Calculated properties

[DD-PBE0 on HSE06 geometries] cubic Y₂O₃ [Ia3̄], substitutional Ge on the Y site, charge 0, spin 1/2, on the Y site with 6 O at a mean 2.28 Å, about C3 symmetry, nucleus: Y with 6 O at 2.26 to 2.31 Å, 5.17 Å from the atom with the most spin, mean of 3 alike (remark: this charge is never the stable one; the isotropic part lacks core polarization): isotropic ⁸⁹Y hyperfine coupling a = -0.49 MHz, axial ⁸⁹Y hyperfine coupling b (A∥ = a + 2b) = -0.03 MHz